Calculated properties

Compound & System & Theory & Remark & Piezoelectrically stiffened longitudinal sound velocity along the c axis [km/s] \\
\hline
wurtzite AlN with Ga on 16.7% of the cation sites and La on 16.7% of the cation sites & stress-free, one quasi-random Al32Ga8La8N48 cell & DFT (r2SCAN) & - & 8.29 \\
wurtzite Al$_{0.75}$Sc$_{0.25}$N with 4.17% Be on the cation sublattice and 4.17% O on the anion sublattice & stress-free, one quasi-random Al34Sc12Be2N46O2 cell & DFT-LDA & - & 9.06 \\
wurtzite ZnO doped with 33.3% Mg on the cation sites & (0001) film at +2% biaxial strain, one quasi-random Zn32Mg16O48 cell & DFT (r2SCAN) & not checked against measurements & 6.37 \\
w-Al$_{0.75}$Sc$_{0.25}$N with 6.25% O on the anion sublattice and 2.08% compensating vacancies on the cation sublattice & (0001) film at +3% biaxial strain, one quasi-random Al35Sc12N45O3 cell & DFT (PBEsol) & not checked against measurements & 8.34 \\
wurtzite-type AlN with calcium substituted on 16.7% and zirconium on 16.7% of the cation sites & (0001) film at -3% biaxial strain, one quasi-random Al32Ca8Zr8N48 cell & r²SCAN+rVV10 & not checked against measurements & 8.83 \\
wurtzite AlN doped with 8.33% Y on the cation sites & (0001) film at 0% biaxial strain, one quasi-random Al44Y4N48 cell & DFT-LDA & not checked against measurements & 9.91 \\
wurtzite-type ZnO with lithium substituted on 4.17% and yttrium on 4.17% of the cation sites & stress-free, one quasi-random Zn44Li2Y2O48 cell & DFT (r2SCAN) & not checked against measurements & 6.18 \\
wurtzite AlN with Ca on 6.25% of the cation sites and compensating vacancies on 2.08% of the N sites & stress-free, one quasi-random Al45Ca3N47 cell & DFT (PBEsol) & - & 9.94 \\
wurtzite GaN doped with 16.7% La on the cation sites & (0001) film at +2% biaxial strain, one quasi-random Ga40La8N48 cell & DFT (r2SCAN) & not checked against measurements & 6.76 \\
wurtzite GaN doped with 16.7% Gd on the cation sites & (0001) film at +1% biaxial strain, one quasi-random Ga40Gd8N48 cell & DFT-LDA & not checked against measurements & 6.62 \\
wurtzite AlN with Zn on 8.33% of the cation sites and Si on 8.33% of the cation sites & (0001) film at -3% biaxial strain, one quasi-random Al40Zn4Si4N48 cell & r²SCAN+rVV10 & not checked against measurements & 11.34 \\
wurtzite-type AlN with lithium substituted on 4.17% and hafnium on 8.33% of the cation sites & stress-free, one quasi-random Al42Hf4Li2N48 cell & hybrid DFT (HSE06) & - & 9.19 \\
wurtzite-type ZnO with sodium substituted on 4.17% and yttrium on 4.17% of the cation sites & stress-free, one quasi-random Zn44Na2Y2O48 cell & DFT-LDA & not checked against measurements & 6.24 \\
wurtzite-type AlN with zinc substituted on 8.33% and titanium on 8.33% of the cation sites & (0001) film at +1% biaxial strain, one quasi-random Al40Zn4Ti4N48 cell & r²SCAN+rVV10 & not checked against measurements & 9.80 \\
ZnO (wurtzite), Mg content 25% of all cation sites, Mg in alternate (0001) layers only & stress-free, Zn36Mg12O48 cell & DFT (PBEsol) & not checked against measurements & 6.60 \\
wurtzite-type GaN with zinc substituted on 8.33% and titanium on 8.33% of the cation sites & (0001) film at +2% biaxial strain, one quasi-random Ga40Zn4Ti4N48 cell & DFT-LDA & not checked against measurements & 7.51 \\
wurtzite AlN with Mg on 25% of the cation sites and Zr on 25% of the cation sites & stress-free, one quasi-random Al24Mg12Zr12N48 cell & DFT (PBEsol) & - & 7.48 \\
wurtzite Ga0.75Sc0.25N with Lu on 2.08% of the cation sites & stress-free, one quasi-random Ga35Sc12LuN48 cell & DFT-LDA & not checked against measurements & 7.09 \\
ZnO (wurtzite), Mg content 50% of all cation sites, Mg in alternate (0001) layers only & stress-free, Zn24Mg24O48 cell & DFT (PBEsol) & not checked against measurements & 6.87 \\
wurtzite-type AlN with boron substituted on 12.5% and gadolinium on 12.5% of the cation sites & stress-free, one quasi-random Al36B6Gd6N48 cell & DFT (PBEsol) & - & 8.15 \\
wurtzite Al$_{0.75}$Sc$_{0.25}$N doped with 16.7% La on the cation sites & (0001) film at -3% biaxial strain, one quasi-random Al28Sc12La8N48 cell & DFT (PBEsol) & not checked against measurements & 7.76 \\
wurtzite ZnO with Mg on 25% of the cation sites & stress-free, one quasi-random Zn36Mg12O48 cell & DFT (r2SCAN) & not checked against measurements & 6.74 \\
wurtzite Al$_{0.75}$Sc$_{0.25}$N doped with 50% Ga on the cation sites & stress-free, one quasi-random Ga24Sc12Al12N48 cell & DFT (PBEsol) & - & 7.67 \\
wurtzite-type ZnO with sodium substituted on 4.17% and aluminum on 4.17% of the cation sites & stress-free, one quasi-random Zn44Na2Al2O48 cell & DFT (r2SCAN) & not checked against measurements & 6.47 \\
wurtzite-type AlN with calcium substituted on 8.33% and titanium on 8.33% of the cation sites & (0001) film at 0% biaxial strain, one quasi-random Al40Ca4Ti4N48 cell & DFT (r2SCAN) & not checked against measurements & 9.91 \\
wurtzite AlN with Be on 4.17% of the cation sites and Zr on 4.17% of the cation sites & stress-free, one quasi-random Al44Be2Zr2N48 cell & r²SCAN+rVV10 & - & 10.61 \\
wurtzite AlN doped with 16.7% Nd on the cation sites & stress-free, one quasi-random Al40Nd8N48 cell & hybrid DFT (HSE06) & - & 8.67 \\
wurtzite-type AlN with magnesium substituted on 6.25% and tungsten on 2.08% of the cation sites & stress-free, one quasi-random Al44Mg3WN48 cell & DFT-LDA & - & 10.08 \\
wurtzite-type GaN with lithium substituted on 8.33% and niobium on 8.33% of the cation sites & stress-free, one quasi-random Ga40Li4Nb4N48 cell & DFT (PBEsol) & not checked against measurements & 6.94 \\
wurtzite AlN doped with 41.7% Lu on the cation sites & stress-free, one quasi-random Al28Lu20N48 cell & hybrid DFT (HSE06) & - & 6.01 \\
wurtzite GaN with In on 16.7% of the cation sites & (0001) film at -1% biaxial strain, one quasi-random Ga40In8N48 cell & DFT (r2SCAN) & not checked against measurements & 7.73 \\
wurtzite AlN doped with 27.1% Sc on the cation sites & (0001) film at 0% biaxial strain, one quasi-random Al35Sc13N48 cell & DFT (r2SCAN) & not checked against measurements & 9.27 \\